Computed values

DFT (LDA) gives HfSSe (S-Hf-Se upward) stacked on GaSe in the AbbA BcA configuration (sites labeled bottom to top, uppercase for anions and lowercase for cations, strained to the same lattice parameter) (remark: not checked against measurements) a valence band maximum with respect to the top-surface vacuum level of -5.965 eV and an EC − E_vac,top of -5.322 eV.
r2SCAN+rVV10 gives an MIM capacitor of t-phase (P42/nmc) Hf0.5Zr0.5O2 (100) with its Ta-terminated TaN(111) top and bottom electrodes shorted (8 cation planes thick, ordered alloy, clamped to the polar phase's lattice, pseudocubic indices, fourfold axis in the plane along the polar phase's long axis, rock-salt TaN strained to fit the film, abrupt single-domain model, at the wider of its two interfaces) (remark: not checked against measurements; some inner layers became distorted; an electrode reconstructed) an interfacial separation (outermost film cations to first electrode plane) of 2.72 angstrom, a buckling of the interfacial electrode plane of 0.34 angstrom, a σ_Bader (electrode half next to the interface) of 4.23 e/nm², an average Bader charge per O atom in the film's outermost O layer of -1.36 e and a maximum height of the film's O atoms above its outermost cation plane of 1.55 angstrom.
DFT-r2SCAN predicts that Y on Mo's site in Mo2C (space group Pbcn) (remark: not checked against measurements) has a dissolution energy of Y with elemental bulk Y and Mo as reference states of 0.53 eV.
DFT-PBEsol predicts that the band of the bend of OH bonded to Si (mixed with the Si-O stretch of OH bonded to Si; the 3rd highest in wavenumber of 3 such; 2 modes per cell) at the reacting site after the step O-H* + Si(nPr)(OMe)3 → O-Si(OMe)3* + C3H8 on (101)-oriented alpha-cristobalite SiO2 with 4.9 Q3 Si-OH surface sites per nm² (computational cell 1.6 nm² in area) (remark: not checked against measurements; the product may have lower forms) has an IR band intensity per simulation cell (electric field along the surface normal) of 100 km/mol.
rev-vdW-DF2 gives the band of the Si-N stretch of NH2 bonded to Si (3 modes per cell) at the reacting site before the step N-H* + Hf(NMe2)4 → N-Hf(NMe2)3* + HNMe2 on amorphous Si3N4 with 4.3 NH2 and 4.3 NH per nm² (1.2 nm² cell) (remark: one small patch, and a learned potential made the glass) a mean bond length ⟨r⟩ of the stretching bonds of 1.737 angstrom.
DFT-r2SCAN gives an O atom (bonded to 1 In and 3 Zn; 3.97 Å from the defect) at interstitial H (charge -1; as a hydroxyl; nearest metals Zn at 2.5 Å, Zn at 2.5 Å, Zn at 2.5 Å, Zn at 2.8 Å and Ga at 3.2 Å) in amorphous InGaZnO_x (In/Ga/Zn molar ratio 1/1/4) (remark: such values missed their lab check; a learned potential made the glass; it may ionize in a larger cell; metals trap two of the electrons, and in HSE06 such forms are almost never as stable as charge +1) a ¹⁷O quadrupolar coupling constant C_Q of -2.39 MHz and an asymmetry ηQ of the quadrupole coupling tensor of 0.58.
rev-vdW-DF2 gives SiH2C(CH3)(NCH3)2* on NiSi(010) (Ni/Si termination, cell with b < a < c) a shortest N-Si distance (adsorbate N, surface Si) of 1.76 angstrom, a shortest Si-Ni distance (adsorbate Si, surface Ni) of 2.28 angstrom, a shortest H-Ni distance (adsorbate H, surface Ni) of 1.67 angstrom, a maximum C–N bond distance in the adsorbate of 1.49 angstrom, a d_C–C of the adsorbed species of 1.54 angstrom and a length of the C–Si bond in the adsorbed state of 1.95 angstrom.
DFT-HSE06 gives an N vacancy near the interface of SiO2 on the polar faces of Al0.25Ga0.75N (0.7 Å into the Al0.25Ga0.75N from interface 2, the N face, (000-1), of Al0.25Ga0.75N against SiO2, at a site bonded to 1 Al + 2 Ga + 1 Si) (remark: one site in one model; the defect moves or rebonds away from this site; includes a wider rearrangement of the stack; its rebonding leaves an atom further out short of a bond; this method missed its lab check) a defect effective U parameter centered on charge state +2 of -1.47 eV and a defect effective U parameter centered on charge state +1 of 3.06 eV.
DFT-r2SCAN gives an O atom (bonded to 4 Zn; 3.38 Å from the defect) at an O vacancy (charge 0; the missing O was bonded to 4 Zn; nearest metals Zn at 1.7 Å, Zn at 1.8 Å, Zn at 1.9 Å, Zn at 2.1 Å and Zn at 3.2 Å) in amorphous In-Zn oxide (In:Zn = 1:5) (remark: not checked against measurements; a learned potential made the glass; it may ionize in a larger cell; with the core hole its sign may differ) an initial-state O 1s core-level binding energy shift relative to the O average in the defect-free film of -0.33 eV and a defect-induced initial-state shift in the O 1s binding energy of the same atom of 0.03 eV.
ωB97M-V//r2SCAN+rVV10 predicts that the reaction AlCl3(N2H4)* + 3 H* (on O) → Al vacancy holding 3 H + AlCl3(N2H4)(g) at a top Al atom (originally bonded to 3 O) on bare (0001) face of alpha-phase Al2O3 (periodic surface cell, 1.37 nm² in area) (remark: not checked against measurements; a state may be metastable) has a desorption energy (E_des) of the etch product of 2.87 eV.
HSE06 on r2SCAN geometries predicts that P63mc 4H-SiC with 1.56% substitution of Si by V (7.6×10²⁰ cm⁻³) (neutral dopant in a periodic supercell, quasi-cubic site with 4 C neighbors, undoped r2SCAN lattice parameters, Cs site symmetry, without SOC) (remark: not checked against measurements; another form is close in energy, and other methods may prefer it) has a Ē_d,maj − EV of the lowest V d level in the CB of 3.34 eV, a lowest majority-spin conduction-band V d level, bottom relative to E_VBM of 3.13 eV, a top of the lowest V d level in the majority-spin channel of the conduction band above the valence band maximum of 3.62 eV, an occupancy of the lowest majority-spin V d level in the conduction band of 0.0 % and a V contribution to the lowest V d level in the conduction band, majority-spin channel of 50 %.
DFT-r2SCAN gives the recoil ejection of Ga from the surface of GaN(0001), with three F for every four top Ga atoms (kick along the outward normal to the Ga atom, which has 3 Ga-N and 2 Ga-F bonds to the surface and lies 1.78 Å below the highest atom, 1.05 nm² cell at 0 K) a mean Ga-N bond length between it and the substrate before the kick of 1.96 angstrom, a mean Ga-F bond length between it and the substrate before the kick of 2.20 angstrom, a net atomic charge from Bader analysis of the Ga atom about to be kicked of 1.74 e, an average Bader charge on the bonded F neighbours prior to recoil of -0.76 e and an average Bader charge on the bonded N neighbours prior to recoil of -1.57 e.
r2SCAN+rVV10 predicts that a Zr atom (in C9H17N2Zr; bonded to 2 N and 5 C, and to O of the surface) of the adsorbed product of the step O-H* + ZrCp(NMe2)3 → O-Zr(C5H5)(NMe2)2* + HNMe2 on hydroxylated bixbyite In2O3(111), with 3.4 bridging OH per nm² (coverage 0.56 per nm²) (remark: the product may have lower forms) has a minimum Zr–N bond length of 2.16 angstrom, a longest Zr-N bond distance of 2.19 angstrom, a minimum Zr–C bond length of 2.53 angstrom, a longest Zr-C bond distance of 2.62 angstrom, a d(Zr–O_surf) of 1.85 angstrom and a height above the topmost non-hydrogen atom of the adsorbate-free surface of 1.6 angstrom.
DFT-HSE06 gives the (B_{Si} + P_{Si}) complex in zircon-type HfSiO4 (charge +1, spin 1/2, about Cs symmetry, nucleus: B with 4 O at 1.45 to 1.62 Å, part of the defect, 1.62 Å from the atom with the most spin) (remark: in a test radical the isotropic part was over 25% off the all-electron value) an isotropic ¹¹B hyperfine coupling constant of -13.8 MHz and an axial part b of the boron-11 hyperfine tensor (where A∥ = a + 2b) of 2.92 MHz.
HISS gives interstitial-type O defect near the boundary of non-crystalline HfO2 on non-crystalline InGa3Zn2O8 (z = 3.4 Å into a-HfO2 (z = 0 at interface 2), bonding neighbors: q = +2, 2 Hf + 1 O, and q = -2, 3 Hf) (remark: one site in one model; the defect moves or rebonds away from this site; its depth differs with its charge; the same calculation in HSE06 missed its lab check) a defect effective U parameter centered on charge state -1 of -0.48 eV.
DFT-HSE06 gives O_i near the o-Hf0.5Zr0.5O2(100)/a-SiO2 interface (4.8 Å inside a-SiO2 from interface 1, Si coordination number 2 (q = 0) and 2 (q = -2)) (remark: one site in one model; the defect moves or rebonds away from this site; its depth differs with its charge; this method missed its lab check) a CTL (0/-2) relative to the o-Hf0.5Zr0.5O2 VBM of 3.21 eV, a depth of the (0/-2) trap level below the conduction band edge of orthorhombic Hf0.5Zr0.5O2 of 2.35 eV, a thermodynamic charge-state transition energy (0/-2) measured from the valence band top of amorphous SiO2 of 3.81 eV and a trap level (0/-2) below EC of a-SiO2 of 3.66 eV.